First-principles data

| crystal | space group | system | theory | remark | result |
|---|---|---|---|---|---|
| gaseous CoH(iPr-amd)⁺ | - | quintet, cation of: (N,N'-diisopropylacetamidinato)hydridocobalt | r2SCAN-D4//ωB97X-D3(BJ) | the triplet is spin-contaminated, so the true gap may differ much; a ground state's spin is unsure | electronic energy of the triplet relative to the quintet 0.21 eV |
| Al2O3(0001) (α phase) with a hydroxylated surface of 5.1 terminal and 5.1 bridging OH per square nanometre | - | etch step *Al + *OH + HBr(g) → *Al-Br + H2O(g) (HBr turning OH into H2O), 1.37 nm² cell | RPBE//r2SCAN+rVV10 | not checked against measurements; a barrierless path may exist; a higher saddle may lie on the way; other bonds change too; the saddle covers only a later part of the step | activation barrier (from the start of the path) 0.15 eV; transition-state energy (relative to the separated reactants) -0.18 eV |
| α-germanium | - | Na at a substitutional site, charge -3, Na relaxed off the site, like an interstitial beside a vacancy | r²SCAN | rough, as an atom is too loosely held to be harmonic | on-site force constant of Na (softest direction) 2.1 eV/Å²; on-site force constant of Na (intermediate direction) 2.1 eV/Å²; on-site force constant of Na (stiffest direction) 5.9 eV/Å² |
| amorphous indium gallium zinc oxide with an atomic ratio of In:Ga:Zn = 2:1:2 | - | O atom (bonded to 3 In and 1 Ga; 3.10 Å from the defect) at an O vacancy holding one H (charge +1; as H on metal; the missing O was bonded to 2 In and 1 Ga; nearest metals In at 2.0 Å, Ga at 2.0 Å, In at 2.1 Å, Ga at 3.2 Å and Zn at 3.6 Å) | r²SCAN | not checked against measurements; a learned potential made the glass; includes a lasting rearrangement of the glass; without the cell's charged background, about 0.2 eV higher per unit of positive charge; with the core hole its sign may differ | initial-state O 1s binding-energy shift (relative to its element's mean in the defect-free film) 0.15 eV; initial-state O 1s binding-energy shift (relative to the same atom without the defect) 0.10 eV |
| hafnium dioxide | Pca2_1, orthorhombic | C replacing O paired with Si replacing Hf, charge +1, at a 4-fold site of O, C1 symmetry, local vibrational mode: the 3rd highest of 4 | RPBE at r2SCAN's lattice | its lab check passed, but had no case like this | harmonic wavenumber 832 cm-1 |
| Aurivillius-phase SrBi2Ta2O9 | Cmc21 | Ba on Ta's site, with the pure elements as reservoirs | HSE | a hybrid suits this metal reservoir poorly; not checked against measurements | formation energy with Fermi level in mid gap 7.55 eV; most stable charge with Fermi level in mid gap -3 e; formation energy with Fermi level at valence band top (charge +1) 7.05 eV; formation energy with Fermi level at valence band top (charge -1) 9.45 eV; formation energy with Fermi level at valence band top (charge -3) 13.18 eV |
| the reaction SiH3N(C(CH3)(NCH(CH3)2))(CH(CH3)2)* → SiH2N(C(CH3)(NCH(CH3)2))(CH(CH3)2)* + H* on Co(0001) | - | - | harmonic transition-state theory on r2SCAN+rVV10//rev-vdW-DF2 | the same calculation in rev-vdW-DF2 missed its lab check on barriers; the path may rise further; it probably has a faster way to split; only an estimate, as no saddle converged; further bonds break past the saddle | log10 of the backward rate constant in s⁻¹ (300 °C, per site at unit coverages) -9.3; log10 of the reaction probability per collision from the gas (300 °C) -0.9 |
| amorphous In-Ga-Zn oxide (In:Ga:Zn = 4:1:1) | - | O atom (neighbours Ga at 1.91 Å (which has 5 O), Ga at 2.05 Å (4 O), In at 2.10 Å (5 O), In at 2.24 Å (6 O); 2.73 Å from the defect) at an O vacancy with one H 2.0 Å away (charge 0; as H on metal; the missing O was bonded to 3 In and 1 Zn; the metals nearest to the vacant site are In at 1.9 Å, Ga at 1.9 Å, In at 2.5 Å, In at 3.0 Å and Zn at 3.0 Å) | LAK on r2SCAN geometries | a learned potential made the glass; the structure isn't a minimum in HSE06; it may ionize in a larger cell; this form is never the stable one in HSE06 | net s spin on the atom (in its PAW sphere) 0.004 electrons; net p spin on the atom (in its PAW sphere) 0.038 electrons |
| a-SiO2 terminated by OH at an areal density of 4.1 nm⁻² | - | band of the Si-O stretch of OH bonded to Si (the lower in wavenumber of 2 such; 2 modes per cell) at the reacting site after the step O-H* + SiMe3(OEt) → O-SiMe2(OEt)* + CH4, 1.5 nm² cell | rev-vdW-DF2 | one small patch, and a learned potential made the glass; the product may have lower forms | mean length of the stretching bonds 1.635 Å |
| O_i defect in amorphous In-Ga-Zn oxide, cation ratio In:Ga:Zn = 1:2:1 | - | at a site where it rests at charge 0 as a peroxide ion, with O bonded to Ga at 1.93 Å, Zn at 1.99 Å, and O bonded to Ga at 1.84 Å | HSE06 (relaxed in HSE06) | a learned potential made the glass; not checked against measurements, and a related check on crystals missed; the RPA puts such levels lower in energy; one site in one model | transition level below conduction band (0/-2) 1.19 eV |
| Ru(acac)2(CO)2* → Ru(acac)2(CO)* + CO* on Al-modified Ru(10-15) (Al coverage 5.9 nm⁻²) | - | 1.69 nm² cell, acac: acetylacetonate | rev-vdW-DF2 | - | Ru-C distance in the transition state (breaking bond) 2.96 Å; magnitude of the transition state's imaginary frequency (rigid slab) 171 cm-1; net Bader charge on the adsorbate in the transition state -3.20 e; zero-point correction to the forward barrier 0.00 eV |
| CF2C(O)CHC(CF)O on Al/Cu-terminated η2-CuAl(001) (axis setting b < c < a) | - | - | rev-vdW-DF2 | - | shortest bond from adsorbate O to surface Al 1.81 Å; shortest bond from adsorbate C to surface Al 2.05 Å; shortest bond from adsorbate F to surface Al 1.97 Å; longest O-C bond length within the adsorbate 1.35 Å; longest C-C bond length within the adsorbate 1.55 Å; longest C-F bond length within the adsorbate 1.55 Å |
| amorphous In-Ga oxide (In:Ga = 1:1) | - | O atom (bonded to 1 In and 3 Ga; 2.65 Å from the defect) at an O vacancy holding one H (charge -1; as H on metal; the missing O was bonded to 3 In and 1 Ga; nearest metals Ga at 1.9 Å, In at 2.4 Å, In at 2.6 Å, In at 2.7 Å and In at 3.1 Å) | r²SCAN | not checked against measurements; a learned potential made the glass; it may ionize in a larger cell; metals trap two of the electrons, and in HSE06 such forms are almost never as stable as charge +1; includes a lasting rearrangement of the glass; without the cell's charged background, about 0.2 eV higher per unit of positive charge; with the core hole its sign may differ | initial-state O 1s binding-energy shift (relative to its element's mean in the defect-free film) 0.47 eV; initial-state O 1s binding-energy shift (relative to the same atom without the defect) 0.04 eV |
| non-crystalline Ga-Zn oxide of metal composition Ga:Zn = 2:1 | - | Zn atom (bonded to 4 O; 3.65 Å from the defect) at interstitial H (charge -1; as a hydroxyl; nearest metals Ga at 2.4 Å, Zn at 2.4 Å, Zn at 2.5 Å, Ga at 3.0 Å and Ga at 3.4 Å) | HSE06 on r2SCAN geometries | such values missed their lab check; a learned potential made the glass; metals trap two of the electrons; includes a lasting rearrangement of the glass; the sign means little, as η is near 1 | quadrupole coupling C_Q of ⁶⁷Zn -4.4 MHz |
| hydroxylated m-ZrO2(-111) surface at a bridging OH coverage of 4.5 nm⁻² | - | band of the bend of OH bonded to Hf and two Zr (the lower in wavenumber of 2 such; one mode per cell) at the reacting site after the step O-H* + O-HfCl3* → (O)2HfCl2* + HCl (earlier: HfCl4 binds at O-H and loses Cl as HCl), 1.3 nm² cell | GGA-PBEsol | not checked against measurements; the product may have lower forms; rough, from few k-points | infrared intensity (per cell, summed over both in-plane directions) 240 km/mol |
| bare bixbyite In2O3(111) | - | recoil ejection of O from the surface, kick along the outward normal to the O atom, which has 4 O-In bonds to the surface and lies 1.36 Å below the highest atom, 1.78 nm² cell at 0 K | PBEsol on r2SCAN geometries | not checked against measurements | frozen-atom removal energy (to take neutral O far away with every atom frozen) 6.57 eV |
| boron nitride | F-43m, cubic | N primary knock-on atom (PKA), bonded to 4 B, 184-atom cell at 0 K, kicked along [-0.2 -1 -0.57], 29° from pointing at a bonded neighbour, on a line that passes 0.8 Å from the B atom 1.4 Å ahead, one trajectory after a recoil of 35.7 eV | r2SCAN molecular dynamics | - | kinetic energy of the struck atom (at 2.54 fs) 28.40 eV; kinetic energy of the struck atom (at 3.58 fs) 21.65 eV; kinetic energy of the struck atom (at 5.3 fs) 14.47 eV; kinetic energy of the struck atom (at 8.21 fs) 10.64 eV; kinetic energy of the struck atom (at 11.71 fs) 7.24 eV; kinetic energy of the struck atom (at 17.1 fs) 2.02 eV |
| initial complex formed between ScCl2I and HI in the gas phase before protolytic cleavage to ScClI2 and HCl | - | singlet | ωB97X-D3(BJ) | - | entropy at 298 K and 1 bar relative to the separated reactants -131.6 J/(mol K); total Hirshfeld charge on the first reactant's atoms -0.31 e |
| hydroxylated hexagonal La2O3(0001), with 10.0 OH per nm² | - | gain peak (mostly the antisymmetric deformation of CH3 bonded to Si) in the infrared difference spectrum (after less before, reacting groups only, field normal to the surface, 20 cm-1 line width) of the step O-H* + SiMe3(NMe2) → O-SiMe3* + HNMe2, 1.2 nm² cell | r2SCAN+rVV10 | such values missed their lab check in r2SCAN+rVV10; one of several forms of this termination; the product may have lower forms | harmonic wavenumber 1453 cm-1 |
| CdS:Al (wurtzite, P6₃mc) with Al replacing 1.39% of the Cd atoms (2.8×10²⁰ cm⁻³) | - | periodic array of neutral dopants, at the undoped r2SCAN+rVV10 lattice, no spin-orbit coupling | TASK on r2SCAN geometries | the same calculation in HSE06 missed its lab check | calculated change in the band gap (undoped host with as many electrons in jellium) -0.025 eV; rise of the absorption edge (undoped host with as many electrons in jellium) 0.642 eV; optical effective mass (undoped host with as many electrons in jellium) 0.330 m_e; unscreened plasma energy (undoped host with as many electrons in jellium) 1.08 eV |
| H loss from adsorbed CH3CH2I to give CH3CHI* and H* on Ir(111) after preadsorption of 1.9 C5H5 per nm² | - | 1.61 nm² cell | RPBE//rev-vdW-DF2 | not checked against measurements; the layer has a lower arrangement that the search missed | reaction energy (each species adsorbed separately) 0.44 eV |
| amorphous As2Se3 | - | reaction Se-Se + HCl → Se-Cl + H-Se of one molecule with one Se-Se bond, at one 2.33 Å bond picked as typical, with the attacked Se bonded to 1 Se and 1 As, and the leaving Se to 1 Se and 1 As at an angle of 108° to the bond, with the molecule beside it, before it reacts | r2SCAN+rVV10 | a learned potential made the glass | distance from the attacked Se to the leaving Se 2.33 Å; distance from the attacked Se to the molecule's Cl 4.88 Å; distance from the molecule's Cl to the transferred H 1.32 Å; distance from the leaving Se to the transferred H 6.13 Å |
| ordered Hf0.5Zr0.5O2 | Pc, monoclinic | La replacing Zr paired with an O monovacancy, on the O site with 1 Hf + 2 Zr neighbours at a mean 2.11 Å, net spin 0 μB at charge +1 and 1 μB at charge 0 | DD-r2SCAN | such values missed their lab check | emission width at 0 K (electron capture at charge +1) 0.51 eV |
| amorphous indium gallium zinc oxide with an atomic ratio of In:Ga:Zn = 2:1:1 | - | O atom (neighbours Ga at 1.83 Å (which has 4 O), In at 2.10 Å (2 O), In at 2.12 Å (6 O); 3.21 Å from the defect) at an O vacancy holding one H (charge 0; as H on metal; the missing O was bonded to 1 In, 1 Ga and 1 Zn; nearest metals Ga at 1.7 Å, Zn at 1.9 Å, In at 2.5 Å, In at 3.7 Å and In at 3.9 Å) | r²SCAN | a learned potential made the glass; it may ionize in a larger cell; this form is never the stable one in HSE06 | net s spin on the atom (in its PAW sphere) 0.006 electrons; net p spin on the atom (in its PAW sphere) 0.038 electrons |